Relaxed structures from a DFT study of the P vacancy at the perfect screw dislocation in InP (F-43m)

They can include metastable forms and reference structures, such as a clean host or a free molecule. Learned potentials proposed many of the starting structures, and made any amorphous part.

The defect in the dipole's cell (In288P287, charge +3), relaxed in r2SCAN:
575
Lattice="22.1075 -20.4519 2.0873 21.4886 20.4519 -2.0897 0 0 16.707" pbc="T T T"
In 31.327 10.651 -1.041
P 14.398 9.725 -0.798
P 28.91 9.825 -0.82
In 14.389 7.163 -0.706
P 26.502 6.439 -0.628
P 21.648 9.811 -0.574
In 16.806 10.59 -0.636
In 24.055 10.685 -0.623
P 16.804 13.151 -0.596
In 26.462 14.109 -0.649
P 19.251 6.381 -0.547
In 21.652 7.257 -0.535
P 24.049 13.239 -0.542
In 19.211 14.025 -0.505
In 19.275 3.829 -0.387
P 19.182 16.579 -0.331
In 21.584 17.466 -0.318
In 17.105 0.41 -0.041
In 34.922 0.374 0.049
In 42.352 0.42 0.03
In 24.192 0.461 -0.028
P 21.473 20.011 -0.017
In 6.013 0.494 0.111
P 26.788 -3.781 0.425
In 14.7 -3.07 0.414
P 5.913 3.033 0.418
In 37.443 3.784 0.44
In 29.181 -2.876 0.547
P 35.016 2.912 0.611
P 12.35 -4.042 0.738
In 8.324 3.839 0.683
In 12.288 -6.558 0.813
P 8.328 6.409 0.788
P 31.638 -7.222 0.879
In 32.564 7.235 0.88
P 10.75 9.77 1.027
P 32.553 9.787 1.009
In 30.151 3.795 1.094
In 10.745 7.198 1.136
P 9.841 -7.248 1.175
In 34.044 -6.403 1.237
P 30.162 6.361 1.16
P 34.007 -3.763 1.332
In 13.173 10.576 1.251
In 27.694 10.705 1.29
P 13.23 2.89 1.38
P 15.615 6.341 1.418
P 25.282 9.843 1.449
P 27.698 13.262 1.401
P 11.15 -0.611 1.524
In 18.022 7.207 1.525
In 25.274 7.29 1.463
P 18.018 9.765 1.468
In 20.425 10.637 1.517
In 15.59 13.998 1.48
P 4.94 -3.786 1.643
In 7.338 -2.877 1.564
P 27.758 3.019 1.571
In 15.623 3.781 1.581
P 22.873 6.414 1.559
P 20.414 13.193 1.583
In 22.822 14.069 1.567
In 36.462 -3.012 1.657
P 20.496 2.971 1.731
In 22.885 3.864 1.706
P 22.783 16.62 1.755
In 27.884 0.492 1.911
In 13.46 0.382 2.006
P 18.21 -0.461 2.117
P 36.27 -0.471 2.057
P 25.491 -0.407 2.051
In 20.596 0.429 2.068
In 38.72 0.406 2.118
In 2.372 0.453 2.088
P 7.228 -0.358 2.177
P 20.801 -17.484 2.399
In 23.208 -16.601 2.411
P 23.123 -3.826 2.398
In 18.283 -3.01 2.39
P 15.887 -3.888 2.528
In 25.519 -2.95 2.455
P 38.663 2.942 2.493
In 4.716 3.87 2.523
P 23.18 -14.046 2.563
In 18.346 -13.243 2.6
In 25.589 -13.182 2.646
In 20.745 -9.815 2.614
P 20.737 -7.256 2.561
In 23.142 -6.386 2.573
P 15.929 -14.113 2.701
P 18.335 -10.686 2.663
P 25.588 -10.618 2.676
P 28.003 -7.187 2.736
In 15.896 -6.442 2.664
P 30.447 -3.766 2.739
In 11.036 -3.015 2.697
In 27.995 -9.756 2.823
P 9.551 3.12 2.843
In 33.86 3.821 2.781
In 13.491 -9.849 2.873
P 13.491 -7.299 2.916
In 30.42 -6.363 2.927
P 33.791 6.368 2.927
In 9.477 0.583 3.094
In 31.334 10.678 3.13
P 31.385 3.12 3.249
P 35.289 -7.307 3.308
In 8.628 -6.326 3.307
P 11.984 6.342 3.274
In 28.916 7.27 3.262
P 28.92 9.826 3.337
In 11.986 3.768 3.395
P 14.381 9.763 3.387
P 8.662 -3.756 3.515
In 32.814 -3.095 3.524
P 26.51 6.432 3.534
In 14.391 7.194 3.476
In 16.797 10.605 3.543
In 24.051 10.676 3.549
In 26.459 14.097 3.523
P 19.241 6.364 3.63
In 21.643 7.246 3.641
P 21.645 9.8 3.602
P 16.786 13.168 3.585
P 24.047 13.229 3.632
P 37.678 -3.893 3.719
P 16.851 2.923 3.717
In 26.503 3.886 3.653
In 19.197 14.035 3.677
In 3.7 -2.951 3.781
P 24.12 3.003 3.802
In 19.253 3.808 3.788
In 40.086 -3.014 3.855
P 19.156 16.592 3.857
In 21.563 17.473 3.871
In 31.131 0.772 3.974
P 39.988 -0.465 4.149
P 21.852 -0.437 4.15
In 16.896 0.387 4.139
In 24.231 0.463 4.099
P 3.52 -0.418 4.17
P 28.954 -0.413 4.166
In 42.39 0.422 4.182
P 21.445 20.018 4.189
P 14.461 -0.484 4.252
In 35.352 0.429 4.28
In 5.897 0.451 4.253
P 24.42 -17.453 4.481
In 19.592 -16.636 4.512
P 19.507 -3.865 4.484
In 21.9 -2.984 4.463
In 19.526 -6.42 4.645
P 26.737 -3.798 4.602
In 14.634 -3.028 4.588
P 5.938 3.014 4.597
In 37.484 3.816 4.632
P 19.559 -14.082 4.673
P 26.799 -14.025 4.741
In 21.969 -13.209 4.658
P 21.956 -10.65 4.706
P 17.122 -7.291 4.735
P 24.356 -7.223 4.684
In 29.144 -2.975 4.738
P 33.054 -0.653 4.747
In 14.731 -13.256 4.822
In 17.13 -9.843 4.765
In 24.366 -9.787 4.751
In 26.762 -6.368 4.791
P 35.069 2.927 4.802
In 29.208 -13.184 4.93
P 14.72 -10.711 4.918
P 29.206 -10.623 4.927
P 12.194 -3.772 4.886
In 8.322 3.955 4.904
In 12.232 -6.363 4.981
P 8.314 6.49 4.979
P 31.634 -7.263 5.053
In 32.575 7.254 5.055
In 31.627 -9.833 5.163
P 10.751 9.78 5.206
P 32.554 9.803 5.18
In 10.752 7.213 5.311
P 9.834 -7.214 5.354
In 34.08 -6.587 5.409
In 30.057 3.978 5.379
P 30.134 6.492 5.362
P 34.147 -4.05 5.484
In 13.169 10.584 5.469
In 27.69 10.686 5.456
P 13.214 2.827 5.593
P 15.608 6.318 5.591
In 25.274 7.283 5.629
P 18.015 9.761 5.64
P 25.278 9.833 5.619
P 27.684 13.24 5.576
In 7.36 -2.922 5.716
P 22.875 6.406 5.729
In 18.015 7.198 5.702
In 20.424 10.635 5.692
In 15.58 13.987 5.68
In 22.827 14.071 5.74
P 4.947 -3.803 5.816
In 36.51 -3.083 5.838
P 27.71 3.046 5.775
In 15.612 3.751 5.769
P 20.417 13.194 5.754
P 20.494 2.967 5.897
In 22.883 3.856 5.873
P 22.793 16.626 5.925
In 9.452 0.546 6.048
P 18.211 -0.474 6.204
In 20.592 0.422 6.186
In 27.684 0.523 6.187
P 36.567 -0.539 6.253
P 7.109 -0.418 6.307
P 25.357 -0.423 6.267
In 38.916 0.408 6.313
In 2.359 0.45 6.308
In 13.358 0.346 6.44
In 18.271 -3.017 6.545
P 20.805 -17.486 6.574
In 23.21 -16.607 6.584
P 23.106 -3.833 6.587
P 23.182 -14.052 6.739
P 20.731 -7.256 6.746
P 15.877 -3.9 6.657
In 25.501 -2.968 6.651
P 38.696 2.936 6.672
In 4.712 3.867 6.676
In 18.356 -13.23 6.78
In 25.59 -13.187 6.825
P 18.335 -10.677 6.848
In 20.746 -9.813 6.796
In 15.895 -6.452 6.821
In 23.135 -6.392 6.757
P 15.94 -14.091 6.89
P 25.577 -10.628 6.853
P 27.977 -7.225 6.907
P 30.402 -3.847 6.894
In 33.832 3.825 6.948
In 13.49 -9.842 7.009
In 27.989 -9.791 6.996
P 13.481 -7.292 7.011
P 33.015 -0.687 6.974
P 9.54 2.982 6.973
In 30.393 -6.423 7.095
In 11.043 -3.125 7.13
P 33.778 6.37 7.102
In 31.327 10.658 7.315
P 31.346 3.117 7.427
P 11.969 6.336 7.447
In 8.607 -6.35 7.498
In 32.824 -3.223 7.466
In 11.938 3.768 7.547
In 28.885 7.311 7.491
P 28.903 9.851 7.529
P 35.272 -7.303 7.564
P 11.153 -0.611 7.614
P 14.397 9.724 7.562
P 8.613 -3.795 7.728
In 31.015 0.667 7.677
P 26.487 6.451 7.722
In 14.389 7.162 7.651
In 16.803 10.593 7.722
In 24.06 10.678 7.725
In 26.465 14.102 7.7
P 19.256 6.376 7.806
In 21.659 7.25 7.817
P 21.652 9.804 7.777
P 16.797 13.154 7.767
P 24.053 13.233 7.808
P 16.89 2.934 7.9
In 26.457 3.913 7.856
In 19.204 14.026 7.854
P 37.655 -3.907 7.954
In 3.711 -2.939 7.951
P 24.086 3.003 7.988
In 19.282 3.824 7.967
P 19.166 16.581 8.035
In 21.57 17.465 8.044
In 40.059 -3.02 8.058
In 35.22 0.369 8.231
P 21.751 -0.44 8.337
In 17.115 0.407 8.312
In 24.119 0.464 8.311
P 14.781 -0.529 8.403
P 39.965 -0.479 8.428
P 3.598 -0.402 8.357
P 28.914 -0.436 8.354
In 42.36 0.416 8.408
P 21.451 20.007 8.373
In 6.005 0.491 8.47
In 21.868 -2.986 8.641
P 24.413 -17.452 8.662
In 19.611 -16.624 8.694
P 19.473 -3.864 8.659
P 19.566 -14.076 8.85
In 21.976 -13.208 8.834
In 19.506 -6.419 8.824
P 26.737 -3.81 8.782
In 14.703 -3.069 8.767
P 5.911 3.031 8.775
In 37.442 3.772 8.79
P 26.801 -14.026 8.92
P 21.958 -10.652 8.883
In 17.113 -9.839 8.946
In 24.366 -9.791 8.931
P 17.098 -7.283 8.916
P 24.355 -7.229 8.863
In 29.149 -2.996 8.902
P 35.014 2.855 8.941
In 14.718 -13.233 9.002
In 26.761 -6.379 8.967
In 8.322 3.837 9.038
In 29.204 -13.165 9.142
P 14.692 -10.679 9.095
P 29.209 -10.606 9.118
P 12.352 -4.04 9.092
P 8.327 6.407 9.144
P 31.627 -7.244 9.234
In 12.29 -6.555 9.168
In 32.565 7.24 9.245
In 31.637 -9.821 9.346
P 10.75 9.767 9.383
P 32.554 9.792 9.365
P 9.841 -7.243 9.529
P 30.128 6.468 9.543
In 10.745 7.196 9.492
In 34.021 -6.4 9.598
In 30.041 3.942 9.568
In 13.17 10.579 9.611
P 33.976 -3.796 9.698
P 13.233 2.89 9.734
In 27.692 10.709 9.653
P 15.619 6.339 9.772
In 25.273 7.292 9.83
P 18.022 9.762 9.82
P 25.282 9.844 9.805
P 27.7 13.265 9.756
In 15.579 14.011 9.841
In 7.34 -2.878 9.917
P 11.154 -0.61 9.877
P 27.685 3.055 9.947
In 15.628 3.778 9.935
P 22.876 6.409 9.917
In 18.026 7.203 9.878
In 20.429 10.633 9.869
P 20.418 13.189 9.933
In 22.826 14.063 9.918
P 4.942 -3.792 9.995
In 36.415 -3.027 10.02
P 20.499 2.967 10.091
In 22.888 3.859 10.078
P 22.785 16.615 10.105
P 36.192 -0.493 10.441
P 25.331 -0.424 10.421
In 13.466 0.382 10.36
In 20.6 0.426 10.44
In 27.652 0.54 10.357
P 18.213 -0.463 10.477
P 7.23 -0.359 10.53
In 2.354 0.448 10.458
In 38.651 0.38 10.5
In 18.284 -3.012 10.747
P 20.804 -17.487 10.761
In 23.21 -16.604 10.769
P 23.092 -3.84 10.755
In 25.483 -2.965 10.818
P 38.642 2.923 10.849
P 23.178 -14.049 10.92
P 20.723 -7.266 10.916
In 23.126 -6.397 10.93
P 15.887 -3.889 10.883
In 4.713 3.868 10.88
In 18.341 -13.25 10.954
In 25.587 -13.188 11.002
P 18.327 -10.694 11.018
P 25.581 -10.626 11.032
In 20.737 -9.824 10.97
In 15.896 -6.442 11.02
P 15.922 -14.125 11.051
P 27.987 -7.202 11.09
P 30.412 -3.804 11.077
In 11.039 -3.014 11.051
In 33.831 3.777 11.138
In 13.491 -9.847 11.23
In 27.987 -9.767 11.177
P 9.552 3.12 11.197
P 13.491 -7.297 11.271
In 30.407 -6.39 11.278
P 33.786 6.335 11.274
In 9.481 0.584 11.446
In 31.336 10.682 11.489
P 31.356 3.094 11.572
P 11.985 6.342 11.629
P 35.283 -7.305 11.662
In 8.629 -6.324 11.662
In 11.988 3.768 11.748
In 28.906 7.299 11.678
P 14.384 9.761 11.739
P 28.916 9.849 11.712
In 32.748 -2.987 11.817
In 14.393 7.193 11.829
P 8.665 -3.754 11.868
P 26.503 6.447 11.91
In 16.8 10.604 11.893
In 24.053 10.675 11.907
P 16.791 13.167 11.932
In 26.462 14.095 11.879
P 19.244 6.361 11.985
In 21.646 7.243 12
P 21.648 9.798 11.956
P 24.051 13.228 11.985
In 19.202 14.034 12.026
P 37.644 -3.878 12.094
In 3.702 -2.956 12.132
P 16.855 2.921 12.073
In 19.258 3.805 12.149
In 26.497 3.904 12.07
In 40.053 -3.012 12.217
In 31.069 0.703 12.173
P 24.121 3.002 12.181
P 19.158 16.591 12.201
In 21.565 17.471 12.218
P 3.524 -0.423 12.525
P 21.849 -0.436 12.536
P 28.86 -0.404 12.454
In 16.902 0.386 12.5
In 24.228 0.465 12.535
P 21.44 20.015 12.531
P 14.465 -0.483 12.608
P 39.896 -0.469 12.555
In 42.318 0.413 12.56
In 5.899 0.45 12.606
In 35.067 0.344 12.679
P 24.416 -17.456 12.841
P 19.504 -3.869 12.843
In 21.897 -2.984 12.83
In 19.572 -16.647 12.865
In 14.637 -3.028 12.944
P 19.549 -14.092 13.027
In 21.961 -13.216 13.013
P 24.348 -7.23 13.039
In 19.522 -6.423 13.004
P 26.71 -3.805 12.959
In 29.1 -2.94 13.03
P 5.94 3.014 12.952
In 37.431 3.778 12.981
P 26.798 -14.026 13.097
P 21.95 -10.657 13.061
In 17.124 -9.852 13.121
In 24.359 -9.792 13.106
P 17.119 -7.298 13.092
In 26.751 -6.371 13.141
P 32.786 -0.73 13.14
In 14.722 -13.273 13.177
P 12.196 -3.771 13.241
P 35.02 2.884 13.164
In 29.207 -13.183 13.285
P 14.716 -10.724 13.272
P 29.208 -10.621 13.281
In 12.234 -6.361 13.337
In 8.323 3.957 13.258
P 8.315 6.492 13.333
P 31.64 -7.257 13.407
In 32.573 7.241 13.408
In 31.629 -9.828 13.517
P 32.556 9.793 13.531
P 10.753 9.787 13.56
P 9.836 -7.21 13.71
P 30.152 6.437 13.728
In 10.754 7.217 13.665
In 34.083 -6.552 13.754
P 34.123 -3.997 13.783
In 30.131 3.902 13.773
In 13.171 10.59 13.817
In 27.688 10.692 13.83
P 13.213 2.827 13.945
P 15.608 6.317 13.943
P 27.683 13.246 13.939
In 25.272 7.291 14.004
P 18.017 9.759 13.989
P 25.276 9.84 13.983
In 20.426 10.635 14.043
In 15.589 13.991 14.025
In 7.364 -2.923 14.068
P 27.756 3.025 14.143
In 15.611 3.75 14.122
P 22.874 6.409 14.092
In 18.015 7.197 14.053
P 20.421 13.193 14.103
In 22.83 14.071 14.091
P 4.951 -3.805 14.168
In 36.474 -3.036 14.214
In 22.888 3.859 14.247
P 20.498 2.968 14.261
P 22.8 16.626 14.271
In 9.456 0.547 14.398
P 18.216 -0.472 14.57
In 20.598 0.424 14.568
In 27.877 0.5 14.636
P 36.318 -0.515 14.712
P 7.115 -0.419 14.658
P 25.478 -0.389 14.658
In 38.723 0.383 14.708
In 2.355 0.451 14.654
In 13.356 0.345 14.793
P 20.786 -17.491 14.93
In 23.195 -16.612 14.939
P 23.122 -3.823 14.947
In 18.272 -3.016 14.904
P 15.878 -3.901 15.014
In 25.514 -2.935 15.018
P 38.659 2.927 15.027
In 4.711 3.87 15.028
P 23.177 -14.055 15.093
In 18.34 -13.245 15.134
P 20.736 -7.256 15.102
In 23.141 -6.384 15.114
P 15.927 -14.119 15.242
In 25.586 -13.184 15.179
P 18.332 -10.688 15.203
P 25.581 -10.623 15.206
In 20.742 -9.815 15.151
In 15.895 -6.453 15.177
P 30.378 -3.805 15.232
In 27.994 -9.781 15.348
P 27.986 -7.209 15.257
P 9.54 2.983 15.325
In 33.785 3.831 15.309
In 13.491 -9.847 15.363
P 13.482 -7.296 15.365
In 30.402 -6.406 15.443
In 11.042 -3.125 15.484
P 33.788 6.376 15.455
P 31.432 2.841 15.706
In 32.807 -3.354 15.804
P 11.969 6.337 15.799
In 28.911 7.277 15.846
P 35.279 -7.293 15.902
In 8.607 -6.349 15.855
In 11.938 3.769 15.899
P 11.151 -0.611 15.968
In 31.952 0.266 16.044
P 8.613 -3.794 16.083
In 26.497 3.894 16.207
P 37.665 -3.902 16.291
In 3.717 -2.937 16.3
P 16.885 2.936 16.253
P 24.114 3.002 16.348
In 40.07 -3.022 16.403
P 39.955 -0.479 16.742
P 3.608 -0.4 16.697
P 21.803 -0.428 16.702
P 29.371 -0.355 16.657
P 14.775 -0.53 16.757
P 24.411 -17.451 17.013
In 19.581 -16.638 17.045
P 19.485 -3.857 17.015
In 21.882 -2.976 16.998
P 19.558 -14.085 17.203
In 21.968 -13.21 17.186
P 21.964 -10.65 17.236
P 24.376 -7.215 17.215
In 19.512 -6.413 17.178
P 26.803 -14.022 17.272
In 17.116 -9.836 17.298
In 24.372 -9.78 17.284
P 17.104 -7.28 17.27
In 26.784 -6.351 17.32
In 14.721 -13.235 17.353
P 14.697 -10.68 17.447
In 29.207 -13.158 17.494
P 29.214 -10.597 17.47
In 31.641 -9.808 17.699
